amorphous SiO2 film surface with an areal OH density of 4.1/nm², reaction O-H* + HfI4 → O-HfI3* + HI at a full inhibitor layer of acetic acid (bound by AcOH + OH* → C2H3O2* + H2O; 3.4 per nm²), 1.45 nm² cell, gas at 10 Pa
functional: transition-state theory on HSE06-D3(BJ)//r2SCAN+rVV10
remark: not checked against measurements; a higher saddle may lie on the way; an unconfirmed saddle; one patch of a glass that a learned potential made; the slab has a lower form; with estimated vibrations
activation energy for reaction out of the adsorbed state from the Arrhenius equation at 250 °C: 0.88 eV
log10 of the rate constant from the adsorbed state in s⁻¹ at 250 °C: 4.6
common logarithm of the rate coefficient for the reverse process (per second) at 250 °C: 8.1
log10 of the reaction probability at 250 °C: 0.0